Calculated properties

Q: What does r²SCAN+rVV10//rev-vdW-DF2 give for SiOC(CH3)(CHC(CH3)(O)) adsorbed on Mo(110) (remark: the same calculation in rev-vdW-DF2 missed its lab check; some starts fell apart, so it may be short-lived)?
A: The E_f (vs. CH4(g), H2O(g), SiH4(g), H2(g)) is 2.51 eV.

Task: estimate the PW6B95-D3(BJ)//ωB97X-D3(BJ) result for Pt(CH2CHCH2)2 + Si2H6 → Pt(CH2CHCH2)(SiH3) + SiH3CH2CHCH2 (silylation, gas phase) (remark: not checked against measurements).
Answer: ΔHTS (298 K, singlet, step 2 of 2, vs. separated reactants) 10.2 kJ/mol

Q: What does DFT (PBEsol) give for the band of the Si-H stretch of SiH bonded to three Si (one mode per cell) at the reacting site after the step GeH4(g) → GeH3* + H* (at two neighbouring top atoms (bare Si and bare Si)) on otherwise H-covered Si(111) (1.2 nm² cell) (remark: not checked against measurements; the product may have lower forms; rough, from few k-points)?
A: The IIR per cell (in-plane, x + y) is 100 km/mol.

Task: estimate the r2SCAN meta-GGA result for the bcc Mo(110) / D023 Al3Zr(114) junction (layers listed bottom to top, 16:2 commensurate supercell, up to 1.9% strain, close-packed directions misaligned by 15° between successive crystals) (remark: an idealized interface).
Answer: interlayer spacing between the lower Mo and the upper Al3Zr 2.22 angstrom, minimum Mo-Al interatomic distance, lower Mo to upper Al3Zr 2.55 angstrom and minimum Mo-Zr interatomic distance, lower Mo to upper Al3Zr 2.84 angstrom

Task: estimate the DFT (PBEsol) result for the band of the Mo-Cl stretch of Cl bonded to Mo and Ru (mixed with the Ru-Cl stretch of Cl bonded to Mo and Ru; one mode per cell) at the reacting site after the step MoO2Cl2 → MoOCl2* + O* on bare Ru(0001) (1.0 nm² cell) (remark: such values missed their lab check in r2SCAN+rVV10; the product may have lower forms).
Answer: ω_harm 321 cm^-1

Q: What does r2SCAN meta-GGA give for the bound N–vacancy pair, with the vacancy on the Sc site, in scandium trialuminide (Al3Sc) (space group Pm-3m) (4 Al and 1 Sc around the nitrogen atom)?
A: The Bader charge on N is -2.62 e and the nitrogen atomic volume V from Bader partitioning is 17.4 Å^3.

Q: What does rev-vdW-DF2 give for CHCHCC on Cu(111)?
A: The total net Bader charge summed over the adsorbate atoms is -0.92 e, the work function change upon adsorption at one adsorbate per 0.9 nm² is -0.40 eV and the ω_max of the adsorbate (harmonic) is 3008 cm^-1.

Q: What does HSE06 hybrid DFT give for a Fe_C center in carbon (C) (space group Fd-3m) (remark: this method missed its lab check on levels)?
A: The emission linewidth at 300 K for hole capture by the -1 charge state is 0.42 eV.

Q: What does r²SCAN+rVV10 give for the reaction Al(hfac)2* + F* → Al vacancy + AlF(hfac)2(g) at a top Al atom (originally bonded to 5 F) on alpha-AlF3(11-20) (1.39 nm² slab cell) (remark: not checked against measurements; a state may be metastable)?
A: The etch product desorption energy is 5.11 eV.

Q: What does ωB97M-V//ωB97X-D3(BJ) give for the dissociative attachment process e + SbFBr → F⁻ + SbBr in the gas phase (remark: not checked against measurements)?
A: The minimum energy thermochemically required for the reaction at 0 K is 0.97 eV.

Q: What does scalar-relativistic MP2 give for a two-atom system of uncharged Xe and W in free space (state: lowest found, energy reference: free atoms) (remark: not checked against measurements; lacks spin-orbit coupling, which matters here)?
A: The interatomic potential at 2 Å is 6.016 eV, the interatomic potential at 2.4 Å is 1.273 eV, the interatomic potential at 2.6 Å is 0.513 eV, the interatomic potential at 2.8 Å is 0.178 eV, the interatomic potential at 3 Å is 0.027 eV and the interatomic potential at 3.25 Å is -0.050 eV.

Task: estimate the HSE06 on r²SCAN geometries result for an In atom (neighbours O at 2.09, 2.10, 2.12, 2.16 and 2.22 Å; nearest metal Zn at 3.12 Å; 2.29 Å from the defect) at an O vacancy (charge +2; the missing O was bonded to 4 In; nearest metals In at 2.3 Å, In at 2.3 Å, In at 2.5 Å, In at 2.6 Å and Ga at 3.7 Å) in amorphous In-Ga-Zn oxide (In:Ga:Zn = 4:1:1) (remark: such values missed their lab check, which had only other elements; a learned potential made the glass).
Answer: C_Q(¹¹⁵In) 370 MHz and electric-field-gradient (EFG) asymmetry η 0.40

Task: estimate the rev-vdW-DF2 result for an ordered monolayer of the thiol C12H26S (R-SH → RS* + H*, R = dodecyl, H* on a surface anion) on pristine m-HfO2(001) (1-molecule cell, 3.79 molecules/nm²) (remark: this kind of calculation missed its lab check; such tilts were far too large).
Answer: chain tilt with respect to the substrate normal 49 deg

Task: estimate the r²SCAN on HSE06 geometries result for N on C's site next to a vacancy of C in 3C-SiC (space group F-43m) (3C polytype, charge 0, spin 1/2, about Cs symmetry, nucleus: N with 3 Si at 1.79 to 1.80 Å, part of the defect, 3.63 Å from the atom with the most spin).
Answer: ¹⁴N quadrupole coupling constant e²qQ/h -2.00 MHz and ∫(ρ↑ − ρ↓) dV over the atom's Voronoi cell -0.005 electrons

Q: What does r2SCAN meta-GGA give for interstitial F in amorphous In-Zn oxide (In:Zn = 1:3) (at a site where it rests at charge -1 as a fluoride ion, with F bonded to Zn at 2.04 Å, In at 2.31 Å, Zn at 2.36 Å, Fermi level at the conduction band minimum, against ½F2) (remark: a learned potential made the glass; not checked against measurements; one site in one model)?
A: The E_f (q = -1) is -2.93 eV.

Q: What does HSE06 ΔSCF on r²SCAN+rVV10 geometries give for a C atom (in C2H7NSi; bonded to 3 H and N; one of 2 alike) of the adsorbed product of the step O-SiH(NMe2)2* + H → O-SiH(NMe2)* + HNMe2 (earlier: SiH(NMe2)3 binds at O-H and loses NMe2 as HNMe2) on α-cristobalite SiO2 (101) with silanol number αOH = 4.9 nm⁻² (single silanols) (coverage 0.61 × 10¹⁴ cm⁻²) (remark: not checked against measurements; the product may have lower forms)?
A: The C 1s binding energy shift with respect to C bound to 3 H and one N in gaseous tris(dimethylamino)silane is 0.27 eV.